Computed values

Task: estimate the r2SCAN meta-GGA result for Cs2Rb3KTa2O8 in R3.
Answer: net magnetization 0.00 μB/atom

Task: estimate the r2SCAN meta-GGA result for CdV4O11 in Cmcm.
Answer: volume 14.1 Å3/atom

Task: estimate the r2SCAN meta-GGA result for GeO$_5$Te in P-1.
Answer: bulk elastic modulus 67 GPa

Task: estimate the r2SCAN with the coupling to phonons result for H$_2$Pd$_3$ in R-3c (spin-orbit: if heavy).
Answer: Sommerfeld coefficient γ (r2SCAN, SOC-corrected where applicable) 4.40 mJ/(mol K²)

Task: estimate the r2SCAN meta-GGA result for ordered Cd$_{0.5}$Zn$_{0.5}$Sb in Pca2$_1$.
Answer: net magnetization 0.00 μB/atom

Task: estimate the r2SCAN meta-GGA result for AlO$_6$RhSr$_2$ in Cm.
Answer: density 5.65 g/cm³, signed distance to the hull of all other phases (positive above) 13 meV atom⁻¹, cohesive energy 5.38 eV per atom and DOS(E$_F$) 0.26 per eV per atom

Q: What does r2SCAN meta-GGA give for InLiS$_2$ in P3m1?
A: The formation energy per atom is -1.08 eV per atom.

Q: What does the bands' velocities (r2SCAN, with PBEsol's spin-orbit correction) give for K$_2$Mo$_2$O$_{12}$ReW in R-3m (spin-orbit: if heavy)?
A: The plasma frequency (r2SCAN, with any SOC correction) is 3.49 eV.

Task: estimate the r2SCAN+rVV10 result for InMg$_2$SbTe$_2$ in P3m1.
Answer: shear modulus 16 GPa and modulus of elasticity 42 GPa

Task: estimate the HSE06 hybrid DFT result for Al$_2$Ba$_3$Ga$_4$O$_{12}$SrTe in Cm (temperature: 300).
Answer: κ$_L$ along the highest-κ$_L$ direction (HSE06, 300 K) 1.27 W/(m·K), orientation-averaged phonon thermal conductivity at room temperature excluding phonon-isotope scattering (BTE with the HSE06 hybrid functional) 1.18 W/(m·K), Γ$_{4ph}$/Γ$_{total}$ of heat-carrying modes (300 K, BTE, HSE06) 17.5 %, mean free path above which phonons carry half of the heat at room temperature (Boltzmann transport, HSE06) 19.5 nm, lattice contribution to the a-axis thermal conductivity at room temperature (HSE06 + BTE) 1.26 W/(m·K) and κ$_L$ along b at room temperature (BTE, HSE06) 1.18 W/(m·K)

Task: estimate the r2SCAN+rVV10 result for CaSb$_2$Zn$_2$ in P-3m1.
Answer: shear modulus 18 GPa and modulus of elasticity 49 GPa

Q: What does r2SCAN meta-GGA give for Ca$_2$MgS$_3$ in P-3m1 (temperature: 300, grain: 20)?
A: The lattice thermal conductivity along [001] at room temperature obtained by solving the BTE with r2SCAN force constants is 10.12 W/(m·K).